Computed values

When initially bare MgO(100), after replacing 2.8 O per nm² by 2 Br each (1.41 nm² cell) is calculated with r2SCAN+rVV10 (remark: a rebuilt layer, which a real surface needn't reach), the average Bader charge on added Br atoms coordinated to 2 Mg is -0.85 e and the mean length of the Br-Mg bonds formed by added Br with Mg coordination number 2 is 2.627 Å.